r²SCAN run on Au2AlSn (R-3m) finished: CIE L* = 89, CIELAB a* (+ red, − green) = -1, color parameter b* = 5, chroma in the CIE L*a*b* colour space = 5
r²SCAN run on ErCr2Si2 (I4/mmm) finished: CIE L* = 77, CIELAB a* (+ red, − green) = 3, color parameter b* = 10, chroma in the CIE L*a*b* colour space = 10